First-principles data

Formula, Case, Theory, Remark, Result
an O vacancy with added N near the interface of amorphous Al2O3 on amorphous InGa3Zn2O8, 1.2 Å into the amorphous Al2O3 from interface 1, HISS, one site in one model; a nearby site is lower; a lower state of another sort isn't counted; includes a wider rearrangement of the stack; a lower structure may be missing; the passivant doesn't stay bonded at the defect; an unsure charge correction; not checked against measurements, "energy released on binding a free N atom, with the Fermi level at mid-gap of amorphous InGa3Zn2O8 2.21 eV"
V_O + N near the interface of m-HfO2(001) on amorphous SiO2, d = 0.5 Å from interface 2 into m-HfO2, HISS, one site in one model; includes a wider rearrangement of the stack; not checked against measurements, "Eb(N) at constant q = +2 (vs. free N atom, Eb > 0 means bound) 1.10 eV; Eb(N) at constant q = +1 (vs. free N atom, Eb > 0 means bound) 3.36 eV; binding energy (positive if bound) relative to a free N atom (Fermi level at the VBM of monoclinic HfO2) 1.10 eV; binding energy (positive if bound) relative to a free N atom (Fermi level at mid-gap of monoclinic HfO2) 5.14 eV"
an O vacancy with added N near the interface of Al2O3 on In0.5Ga0.5As(110), "0.3 Å into the amorphous Al2O3 from interface 1, the upper (110) face of In0.5Ga0.5As against Al2O3", DFT-r2SCAN, one site in one model; includes a wider rearrangement of the stack; not checked against measurements, "Eb(N) at constant q = 0 (vs. free N atom, Eb > 0 means bound) 5.74 eV; N binding energy Eb (free-atom reference, EF at the In0.5Ga0.5As VBM, positive = bound) 5.74 eV; energy cost of removing the bound N as a free atom with EF at mid-gap of In0.5Ga0.5As 5.74 eV; binding energy with respect to free atomic nitrogen for a Fermi level at the In0.5Ga0.5As conduction-band edge (positive means favourable) 5.74 eV"
an O vacancy with added N near the interface of amorphous Al2O3 on amorphous InGaZn4O7, 1.9 Å into the amorphous Al2O3 from interface 1, HISS, one site in one model; a lower structure may be missing; includes a wider rearrangement of the stack; not checked against measurements, binding energy with respect to atomic N (positive = exothermic binding) at EF = EV of amorphous InGaZn4O7 6.48 eV
V_O with added N near the a-SiO2/a-InGaZnO4 interface, "6.3 Å deep in a-InGaZnO4, measured from interface 2", HISS, one site in one model; an unsure charge correction; a lower structure may be missing; includes a wider rearrangement of the stack; not checked against measurements, "Eb(N) at constant q = +2 (vs. free N atom, Eb > 0 means bound) 2.11 eV"